Calculated properties

In-doped polar orthorhombic HfO₂ (Pca2₁) with In on 6.25% of cation sites and charge-compensating vacancies on 1.56% of O sites, (001) film at +2% biaxial strain, one quasi-random Hf30In2O63 cell, uniform polarization reversal with oxygen crossing the cation planes, through Pbcm by r2SCAN+rVV10 (remark: this method missed its lab check; real films switch at far lower fields) → intrinsic coercive field for forward switching, from the steepest slope of the energy path 19.3 MV/cm, intrinsic switching field from the maximum slope of the energy path, backward 17.0 MV/cm
Ba-doped polar orthorhombic ZrO₂ (Pca2₁) with Ba on 6.25% of cation sites and charge-compensating vacancies on 3.12% of O sites, (111) film at 0% biaxial strain, one quasi-random Zr30Ba2O62 cell, uniform polarization reversal with oxygen crossing the cation planes, through Pbcm by GGA-PBEsol (remark: the same calculation in r2SCAN+rVV10 missed its lab check; real films switch at far lower fields) → intrinsic coercive field for forward switching, from the steepest slope of the energy path 16.5 MV/cm, intrinsic switching field from the maximum slope of the energy path, backward 14.6 MV/cm
orthorhombic Pca2₁ Hf₀.₅Zr₀.₅O₂, (011) film at -3% biaxial strain, one quasi-random Hf16Zr16O64 cell, uniform polarization reversal with the polar and spacer layers swapping roles by r²SCAN (remark: the same calculation in r2SCAN+rVV10 missed its lab check; real films switch at far lower fields) → intrinsic coercive field for forward switching, from the steepest slope of the energy path 11.6 MV/cm, intrinsic switching field from the maximum slope of the energy path, backward 11.6 MV/cm
Sr-doped polar orthorhombic HfO₂ (Pca2₁) with Sr on 6.25% of cation sites and charge-compensating vacancies on 3.12% of O sites, (111) film at +2% biaxial strain, one quasi-random Hf30Sr2O62 cell, uniform polarization reversal with the polar and spacer layers swapping roles by r²SCAN (remark: the same calculation in r2SCAN+rVV10 missed its lab check; the polar phase is strongly distorted; real films switch at far lower fields) → intrinsic coercive field for forward switching, from the steepest slope of the energy path 6.7 MV/cm, intrinsic switching field from the maximum slope of the energy path, backward 6.9 MV/cm
Zn/Si co-substituted wurtzite AlN with cation-site fractions of 16.7% Zn and 16.7% Si, (0001) film at +3% biaxial strain, one quasi-random Al32Zn8Si8N48 cell, uniform polarization reversal through the layered hexagonal structure by r²SCAN (remark: the same calculation in r2SCAN+rVV10 missed its lab check; real films switch at far lower fields) → intrinsic coercive field for forward switching, from the steepest slope of the energy path 32.0 MV/cm, intrinsic switching field from the maximum slope of the energy path, backward 32.1 MV/cm
polar orthorhombic (Pca21) HfO2 with Y on 6.25% of the cation sites and compensating vacancies on 1.56% of the O sites, (111) film at +3% biaxial strain, one quasi-random Hf30Y2O63 cell, uniform polarization reversal through the tetragonal structure by r2SCAN+rVV10 (remark: this method missed its lab check; the tetragonal structure is no minimum here, so the path may pass by others; real films switch at far lower fields) → intrinsic coercive field for forward switching, from the steepest slope of the energy path 14.3 MV/cm, intrinsic switching field from the maximum slope of the energy path, backward 5.1 MV/cm
polar Pca2₁ phase of ZrO₂ with 6.25 cat.% Y and 3.12 cat.% W, stress-free, one quasi-random Zr29Y2WO64 cell, uniform polarization reversal with oxygen crossing the cation planes, through Pbcm by r²SCAN (remark: the same calculation in r2SCAN+rVV10 missed its lab check; real films switch at far lower fields) → intrinsic coercive field for forward switching, from the steepest slope of the energy path 14.9 MV/cm, intrinsic switching field from the maximum slope of the energy path, backward 14.8 MV/cm
Mg/Ta co-substituted wurtzite AlN with cation-site fractions of 25% Mg and 12.5% Ta, (0001) film at -3% biaxial strain, one quasi-random Al30Mg12Ta6N48 cell, uniform polarization reversal through the layered hexagonal structure by LDA (remark: the same calculation in r2SCAN+rVV10 missed its lab check; real films switch at far lower fields) → intrinsic coercive field for forward switching, from the steepest slope of the energy path 35.9 MV/cm, intrinsic switching field from the maximum slope of the energy path, backward 34.2 MV/cm